* monoclinic zirconium dioxide in P21/c, #14, Ti_Zr-O_i complex, net charge 0 e: DFT-r2SCAN (remark: such values missed their lab check, which had only other elements) initial-state Zr 3d core-level shift ΔE_B with respect to the perfect crystal for the atom at 2.5 Å from the defect centre 0.21 eV, initial-state Zr 3d core-level shift ΔE_B with respect to the perfect crystal for the atom at 3.0 Å from the defect centre 0.03 eV, initial-state Zr 3d core-level shift ΔE_B with respect to the perfect crystal for the atom at 3.2 Å from the defect centre 0.10 eV
* α-cristobalite SiO2(101) with 4.9 single silanols per nm², reaction O-AlEt2* + N2H4 → O-AlEt(NHNH2)* + C2H6 (co-reactant's ligand exchange; following O-H* + AlEt3 → O-AlEt2* + C2H6; the grafted Al is bonded to one O and one OH of the surface), 1.63 nm² cell: r²SCAN+rVV10 TS bond length of the new Al-N bond 1.98 angstrom, TS bond length of the new H-O bond 1.65 angstrom, TS bond length of the new H-C bond 1.30 angstrom, TS bond length of the scissile N-H bond 1.06 angstrom, TS bond length of the scissile O-H bond 1.36 angstrom, TS bond length of the scissile Al-C bond 2.11 angstrom
* amorphous gallium-zinc oxide (1:2 Ga:Zn), Ga atom (bonded to 4 O; 2.45 Å from the defect) at interstitial H (charge -1; as a hydroxyl; nearest metals Ga at 2.5 Å, Zn at 2.6 Å, Ga at 2.7 Å, Zn at 2.7 Å and Zn at 2.7 Å): HSE06 on r²SCAN geometries (remark: such values missed their lab check; a learned potential made the glass; metals trap two of the electrons, and in HSE06 such forms are almost never as stable as charge +1) C_Q(⁷¹Ga) 16.8 MHz
* H interstitial in amorphous SnO2, mean over samples: DD-PBE0 (remark: a learned potential made the glass; not checked against measurements) energy below the CB edge at which the formation energies of the most stable +1 site and the most stable -1 site cross (hydride only for charge -1) -0.95 eV